- 1T-SnSSe, 2D sheet, 4-layer-thick film: DFT (LDA) (remark: doubtful) ionization potential (IP) 5.91 eV
- antifluorite Li₂O, (1 1 0) surface, 13.1 Å thick film: PBEsol+D3 ionization potential (IP) 4.87 eV
- cubic InN in F4̄3m, #216, (1 1 0) surface, 10.6 Å thick film: DFT-HSE06 ionization potential (IP) 5.83 eV
- MgBe2As2 in P-3m1, (11-20) surface, 11.3 Å film: HSE06@PBE ionization potential (IP) 4.87 eV
- ZnBi₂Se₄, 2D sheet: DFT-HSE06 ionization potential (IP) 5.77 eV
- HfSnS4, (110) film, about 8 Å thick ({100} on the underlying cubic axes), with O for the outermost S: DFT (LDA) ionization potential (IP) 6.10 eV
- monoclinic Al₂InGa₃Sb₆ in Cm, #8, (0 1 0) surface, 6.6 Å thick film: LAK ionization potential (IP) 4.87 eV
- zinc-blende Si₀.₅Sn₀.₅, (1 1 0) surface, H-passivated thin film, t = 12.7 Å: HSE06@PBE ionization potential (IP) 4.76 eV
- Sn2S3Se, Ge substituting for Sn (next to 5 S and 1 Se) in a sheet, 1 in 12: DFT-PBEsol ionization potential (IP) 6.12 eV
- trigonal ordered SnTe₀.₂₅S₀.₇₅Se in P3m1, #156, 2D sheet, 1-layer-thick film: revPBE+D3(BJ) ionization potential (IP) 5.91 eV
- InSbTe₂Se, 2D sheet: DFT-PBE ionization potential (IP) 5.25 eV
- Rb2PdC2 in P-3m1, (11-20) surface, 8.0 Å film: revPBE ionization potential (IP) 2.52 eV
- low cristobalite (SiO₂), (1 0 0) surface, 5.0 Å thick film: DFT (LDA) ionization potential (IP) 8.89 eV [experimental value: SiO2 (amorphous): ionisation energy 9.4 eV]
- alpha-Al₂O₃, (101̄1) surface, 4.0 Å thick film: DFT-PBE ionization potential (IP) 7.05 eV
- ordered In₀.₅Ga₀.₅Te, 2D sheet: DFT-PBEsol ionization potential (IP) 5.38 eV
- orthorhombic ordered TiNCl₀.₅Br₀.₅ in Pmm2, #25, 2D sheet, 1-layer-thick film: r²SCAN+rVV10 (remark: doubtful) ionization potential (IP) 6.46 eV
- rhombohedral ordered WSe₀.₂₅S₁.₇₅ in R3m, #160, 2D sheet, 1-layer-thick film: DFT (LDA) (remark: doubtful) ionization potential (IP) 5.96 eV
- 2H-GaAs, (101̄0) surface, 13.9 Å thick film: PBE+D3(BJ) ionization potential (IP) 4.84 eV [experimental value: GaAs (phase not stated): ionisation energy 5.47 eV (photothreshold)]
- Al5P4As in I-4, (100) surface, 17.4 Å film: DFT-PBEsol ionization potential (IP) 5.18 eV
- Mg2SnBr6 in C2/m, sheet, 2 layers: PBE+D3(BJ) ionization potential (IP) 6.28 eV
- β-GaN, (1 1 0) surface, 6.4 Å thick film: DFT (LDA) ionization potential (IP) 5.98 eV [experimental value: GaN (P63mc): ionisation energy 7.5 eV (p-type; sum of electron affinity and band gap)]
- alpha-MoO₃ in Pnma, #62, 2D sheet, 2-layer-thick film: DFT (LDA) ionization potential (IP) 8.68 eV [experimental value: MoO3 (Pnma): ionisation energy 9.5 eV]
- cubic AlAs, (1 1 0) surface, 18.2 Å thick film: SCAN ionization potential (IP) 5.59 eV [experimental value: AlAs (F-43m): ionisation energy 6 eV]
- monoclinic NaCuO₂ in C2/m, #12, (1 0 0) surface, 11.5 Å thick film: PBE+U ionization potential (IP) 5.79 eV